DFT results

Y$_4$Sc$_3$InN$_8$ (P2/m), +2% axial strain in the [001] direction by HSE06 => calculated smallest direct gap 1.369 eV
ScZnGaO$_4$ (R3m), lattice fixed to that of ScZnAlO$_4$ by PW91 => calculated smallest direct gap 2.645 eV